Computed values

According to DFT-r2SCAN, a Ga atom (bonded to 4 O at 1.82 to 1.88 Å) in amorphous Ga-Zn oxide (Ga:Zn = 2:1) (defect-free, quenched sample 2) (remark: such values missed their lab check; a learned potential made the glass) has a quadrupole coupling C_Q of ⁷¹Ga of -13.6 MHz and a field-gradient asymmetry η of 0.33. According to DFT-r2SCAN, polar o-Hf$_{0.5}$Zr$_{0.5}$O$_{2}$ with 3.12% of the cations replaced by Mg and 1.56% of the O sites left vacant as compensation ((111) film, +1% biaxial strain, Zr$_{16}$Hf$_{15}$MgO$_{63}$ SQS cell, homogeneous polarization switching with polar and spacer layers interchanged) (remark: not checked against measurements; another path to the same state is lower) has a switching barrier of 57.5 meV per formula unit. According to r2SCAN-D4/SMD//B3LYP-D4 with 12 explicit outer waters, [Ru(H$_{2}$O)$_{6}$]^2+ + NH$_{2}$OH <=> [Ru(NH$_{2}$OH)(H$_{2}$O)$_{5}$]^2+ + H$_{2}$O (aqueous) (ligand, in any protonation state: hydroxylamine) (remark: the same calculation in ωB97M-V/SMD missed its lab check; the method's mean absolute error on like measurements is 1.9 log units; a structure keeps a stray imaginary mode) has a log10 of the binding constant at 25 °C of 12.0. At the PBEsol + Kubo-Greenwood level, structurally amorphous Al$_{2}$Ca (rapidly cooled from the melt, vibrations excluded) (remark: the same calculation in r2SCAN missed its lab check on glasses; a learned potential made the glass) shows a residual resistivity of 164 μΩ cm. According to DFT-HSE06, a Ge dangling bond (backed by three O) with added F near the interface of nitrided GeO2 on Ge(001) (5.1 angstroms inside the GeO$_{2}$ (amorphous) from interface 1) (remark: one site in one model; the site was built around H, so may be tight; a lower structure may be missing; not checked against measurements) has a binding energy (positive if bound) relative to a free F atom (charge 0 before and after) of 5.27 eV and a binding energy (positive if bound) relative to a free F atom (Fermi level at the CBM of Ge) of 5.03 eV. At the PBE0-D3(BJ)/SMD//B3LYP-D4 level, Si-Si scission by OH⁻(aq) (Si model cluster: Si(OH)$_{3}$-SiH$_{3}$) (no further explicit waters, etchant at 1 mol/L, associative path) (remark: this method missed its lab check; with so few waters the separated reactants lie too high, so the etchant seems too reactive) shows a Gibbs energy of the reactant complex relative to the separated reactants (25 °C) of -60.1 kJ/mol, a Gibbs energy of the first transition state relative to the separated reactants (Si-O forms, 25 °C) of -1.0 kJ/mol, a Gibbs energy of the first intermediate relative to the separated reactants (adduct, 25 °C) of -35.9 kJ/mol, a Gibbs energy of the second intermediate relative to the separated reactants (with the bond broken and a new group on the center, 25 °C) of -78.1 kJ/mol, a Gibbs energy of the third transition state relative to the separated reactants (H transfer, 25 °C) of -69.9 kJ/mol and a Gibbs energy of the product complex relative to the separated reactants (25 °C) of -130.9 kJ/mol. According to DFT-HSE06, Al replacing Ge in GeSi$_{3}$ in P$\bar{4}$m2 (ordered alloy) (remark: this method missed its lab check) has a highest stable charge of 0.00 e and a lowest stable charge of -1 e. At the r2SCAN with HSE06 band edges level, Ta replacing Al in scandium aluminum nitride ScAl$_{7}$N$_{8}$ in Cm (chemically ordered alloy, 2a site, 4 N neighbors, mean bond length 1.91 Å) (remark: spin-orbit coupling matters here, and is left out; less sure for a partly filled d or f shell; a charge may not be stable; the host's gap may be too narrow) shows a transition level above valence band (-1/-2) of 5.34 eV and a transition level below conduction band (-1/-2) of 0.01 eV. According to PBE0-D3(BJ)//ωB97X-D3(BJ), the dissociative attachment process e + TaF$_{2}$Cl$_{2}$ → F + TaFCl$_{2}$⁻ in the gas phase (remark: not checked against measurements) has a thermochemical threshold energy at 0 K of 4.66 eV. According to DFT-HSE06, Co replacing Zr in monoclinic zirconium oxide (spin state with total moment 4 μB for defect charge +1 and 5 μB for defect charge 0) (remark: the same atoms are lower as another defect; the spin is unsure; from an extrapolated curve; such barriers missed their lab check, and real ones can be far lower) has a classical capture barrier from the configuration-coordinate curves (electron capture at charge +1) of 2.26 eV. According to harmonic transition-state theory on r2SCAN+rVV10//rev-vdW-DF2, cyclo[CH(SiH$_{3}$)CHCHCHCH]* ⟶ (Cp)* + SiH$_{3}$* on TaSi$_{2}$(10$\bar{1}$2) with Si termination (remark: the same calculation in rev-vdW-DF2 missed its lab check on barriers; an adsorbed state has a lower form, perhaps behind a barrier) has a log10 of the forward rate constant in s⁻¹ (200 °C) of 10.1, a log10 of the forward rate constant in s⁻¹ (300 °C) of 10.6 and a log10 of the forward rate constant in s⁻¹ (400 °C) of 11.0. According to r2SCAN molecular dynamics, the Al PKA in aluminium oxide (corundum, CN = 6 (O), 190 atoms, 0 K, one run with E$_{PKA}$ = 88.7 eV, direction [1 -0.1 -0.9 0.02], 42° off a PKA-to-ligand vector, impact parameter b = 0.5 Å to Al 2.8 Å ahead) has a distance of the struck atom from its site (at 3.13 fs) of 0.78 Å, a distance of the struck atom from its site (at 4.98 fs) of 1.20 Å, a distance of the struck atom from its site (at 7.49 fs) of 1.71 Å, a distance of the struck atom from its site (at 11.15 fs) of 2.23 Å, a distance of the struck atom from its site (at 16.17 fs) of 2.57 Å and a distance of the struck atom from its site (at 24.49 fs) of 2.70 Å. At the HISS level, non-defect Ga-O bond near the interface of a-InGa$_{3}$Zn$_{2}$O$_{8}$ covered by a-Al$_{2}$O$_{3}$ (1.3 Å into the amorphous Al2O3 from interface 1, total charge 0, reaction: among the atoms of Ga-O + H2, a step that breaks H-H and forms O-H and Al-H) (remark: one path at one site in one model; a more direct path may be much lower; a higher saddle may be missing; not checked against measurements) shows an energy of the transition state relative to the neutral site alone and H2 in the gas of 2.42 eV. According to transition-state theory on rev-vdW-DF2//r2SCAN+rVV10, the reaction O-H* + HfI4 → O-HfI3* + HI at a full inhibitor layer of bis(dimethylamino)dimethylsilane (bound by SiMe2(NMe2)2 + H* → SiC4H12N* + C2H7N; 1.7 per nm²) on amorphous HfO2 with 6.7 OH per nm² (1.19 nm² cell, gas at 10 Pa) (remark: not checked against measurements; an unconfirmed saddle; includes a rearrangement of the surface; one patch of a glass that a learned potential made; other bonds change too; with estimated vibrations) has a log10 of the net rate per site in s⁻¹, ignoring competing reactions (150 °C) of 3.9, a log10 of the net rate per site in s⁻¹, ignoring competing reactions (250 °C) of 3.3 and a log10 of the net rate per site in s⁻¹, ignoring competing reactions (350 °C) of 2.4. At the HSE06 ΔSCF on r2SCAN geometries level, an In atom (with a share of the trapped electrons; neighbours O at 2.17, 2.18, 2.20, 2.29 and 2.34 Å; nearest metal In at 2.83 Å; 4.95 Å from the defect) at interstitial H (charge -1; as a hydroxyl; nearest metals Ga at 2.4 Å, Zn at 2.4 Å, Ga at 2.6 Å, In at 2.8 Å and Zn at 2.9 Å) in amorphous In-Ga-Zn oxide (In:Ga:Zn = 2:2:1) (remark: not checked against measurements; a learned potential made the glass; it may ionize in a larger cell; metals trap two of the electrons, and in HSE06 such forms are almost never as stable as charge +1; without the cell's charged background, about 0.2 eV higher per unit of positive charge) shows a core-level In 3d binding-energy shift (relative to its element's mean in the defect-free film) of -0.20 eV. According to PBEsol (partly with r2SCAN force constants) + T-matrix and Boltzmann transport, Co on a lattice site in diamond (carbon) (q = +1, defect density 1×10²⁰ cm⁻³, without phonon-carrier scattering) (remark: the same calculation in r2SCAN missed its lab check on dopants that give free carriers; from a small supercell, whose images affect the defect strongly) has a lattice thermal conductivity at 300 K (free paths limited by boundaries to 20 nm) of 65.2 W/(m K), a lattice thermal conductivity at 300 K (free paths limited by boundaries to 100 nm) of 179 W/(m K) and a lattice thermal conductivity at 300 K (free paths limited by boundaries to 1000 nm) of 350 W/(m K).